Calculated properties

* NaOH (space group #15): DFT-PBE elastic shear modulus 11 GPa, E 27 GPa